First-principles data

crystal  system  functional  remark  C_Q(⁷¹Ga) [MHz]  EFG asymmetry parameter η
underdense amorphous InGaZnO4 of density 4.75 g/cm³  Ga atom (neighbours O at 1.73, 1.79 and 1.81 Å; nearest metal Ga at 2.96 Å; 2.45 Å from the defect) at an O vacancy (charge +2; the missing O was bonded to 1 In and 1 Ga; nearest metals In at 2.4 Å, Ga at 2.5 Å, In at 3.0 Å, Ga at 3.3 Å and Zn at 3.3 Å)  HSE06 on r2SCAN geometries  such values missed their lab check; a learned potential made the glass; includes a lasting rearrangement of the glass  62.6  0.42